Computed values

| Compound | Symmetry | System | Functional | Remark | Result | experiment |
|---|---|---|---|---|---|---|
| GeSi2 | P-4m2 | neutral Ge-on-Si antisite (site 4 of 5), 48-atom cell | GFN1-xTB (tight binding) | - | theoretical highest occupied to lowest unoccupied eigenvalue gap 0.045 eV | - |
| CoMoAs2 | No. 194 | - | PBEsol | - | cell volume per atom 14.5 Å³ per atom | - |
| ordered Sn0.375Ge0.375Si0.25 | No. 6 | As on the Sn site (As(Sn)) (next to 2 Ge, 1 Si and 1 Sn), sublattice concentration 1/12 | PBEsol | - | density of states within about 0.4 eV of the Fermi energy 0.171 states/eV per atom | - |
| silicon dioxide | No. 36 | neutral O self-interstitial (O(i)), 24-atom simulation cell, O-rich chemical potentials | LDA | doubtful: it includes the strain energy of another functional's geometry | energy of formation 1.47 eV | - |
| ordered LiBa0.5Sr0.5Sb | No. 164 | (11-20) surface plane, 9.7 Å thick film | HISS | - | E_vac − E_VBM 3.76 eV | - |
| MgNiSn2 | No. 65 | - | PBEsol | - | softest optical mode frequency at q = 0 (negative if unstable) 73.17 cm^-1 | - |
| zinc-blende beryllium selenide | - | - | PBEsol | - | compression modulus 79 GPa | bulk modulus = 92 GPa (zincblende) |
| ordered PdAl0.9375Ga0.0625 | No. 225 | - | PBEsol | - | density of states within about 0.4 eV of the Fermi energy 0.338 states/eV per atom | - |
| KNOF2 | Pnma | (100) surface, 13.8 Å film | N12 | - | conduction band minimum below the vacuum level 3.79 eV | - |
| zinc-blende GaN | F-43m | V substituting for Ga, 1 in 16 | r²SCAN+D3(BJ) | - | net spin magnetic moment per cell 2 Bohr magnetons; maximum local spin moment 1.575 Bohr magnetons | - |
| WIrCo2 | No. 63 | - | PBEsol | - | compression modulus 329 GPa | - |
| Au2AgSn4 | No. 166 | Ga on the Sn site (Ga(Sn)) (4-fold site), 25% Ga substitution | SCAN | - | density of states within about 0.4 eV of the Fermi energy 0.334 states/eV per atom | - |
| Ge7S3Se4 | Cm | neutral Se-on-S antisite (site 1 of 3), 42-atom cell, from the pure elements | r2SCAN | doubtful: it includes the strain energy of another functional's geometry | energy of formation 0.09 eV | - |
| Co2ZnGe | No. 123 | (110) surface plane, 10.0 Å thick film | r2SCAN | - | average nearest-neighbor distance ⟨dNN⟩ 2.390 Å; height difference between the highest and lowest nuclei in the film 8.554 Å; smallest interatomic separation 2.294 Å | - |
| Ni2Al2Se5 | P-3m1 | sheet, 2 layers | r²SCAN+rVV10 | not the ground state; doubtful | cleavage energy 0.27 J/m2 | - |
| Sc4Zr5 | No. 139 | (110) surface plane, 20.2 Å thick film | HSE06 | - | density of states within about 0.2 eV of the Fermi energy 0.974 states/eV per atom | - |
| ordered In0.125Ga0.5Al0.375Se | No. 156 | - | r²SCAN+D3(BJ) | - | theoretical largest spacing between adjacent energy levels near the Fermi level 1.397 eV; theoretical highest occupied to lowest unoccupied eigenvalue gap 1.397 eV | - |
| Zr2AuB2 | Cmmm | - | r²SCAN+SOC | doubtful: it includes the strain energy of another functional's geometry | heat of formation -0.83 eV per atom | - |
| In5GaN6 | No. 3 | Zn on the In site (Zn(In)) (site 2 of 3), sublattice concentration 1/10 | r2SCAN | - | energy of substitution 1.46 eV | - |
| ordered Cd0.5Hg0.5Te | No. 156 | - | r2SCAN | - | unit cell dimension a 4.638 Å; cell parameter along the c axis 15.20 Å | - |
| Ru4Co4NiRh3 | No. 42 | - | MACE-MPA-0 (machine-learned potential) | - | heat of formation 0.11 eV per atom | - |
| IrNi2 | No. 139 | (001) surface plane, 20.6 Å thick film | r2SCAN | - | theoretical electronic band gap 0.00 eV | - |
| Ba4Pd8SbS15 | Cm | - | r²SCAN+D3(BJ)-ATM | - | maximum local spin moment 0.251 Bohr magnetons | - |
| L12 TiAl3 | Pm-3m | Au substituting for Al, 1 in 24 | HSE06 | - | energy of substitution -1.09 eV | - |
| Os3O6BrCl5 | No. 42 | - | MS-PBEl | - | theoretical electronic band gap 0.00 eV | - |
| Hg2SeTe | Pmn21 | (100) surface, 9.0 Å film | PBEsol | - | specific surface energy 0.17 J/m2 | - |
| tetragonal germanium monophosphide | - | neutral interstitial H (H(i)), 32-atom simulation cell, P-rich chemical potentials | PBEsol | - | energy of formation 0.77 eV | - |
| La4In3 | R-3 | (10-10) surface, 8.4 Å film | PBEsol | - | density of states within about 0.2 eV of the Fermi energy 0.995 states/eV per atom | - |
| Zr3GeSi | Cmmm | - | LDA | - | theoretical electronic band gap 0.00 eV | - |
| Mn3Cu3Se8 | No. 166 | neutral Cu vacancy (V(Cu)) (6-fold site), supercell size: 28 atoms | r²SCAN+rVV10 | - | density of states within about 0.4 eV of the Fermi energy 0.512 states/eV per atom; spin polarization near EF 40.24 %; net spin magnetic moment per cell 17.2 Bohr magnetons; maximum local spin moment 3.588 Bohr magnetons | - |
| Mn4CrO8 | No. 12 | neutral Mn vacancy (V(Mn)) (site 1 of 3), 26-atom supercell, referenced to the pure elements | HSE06 | not the ground state; doubtful: it includes the strain energy of another functional's geometry | energy of formation 5.74 eV | - |
| La3Co2Ni4 | C2/m | (010) surface, 4.0 Å film | HSE06 | - | theoretical electronic band gap 0.00 eV | - |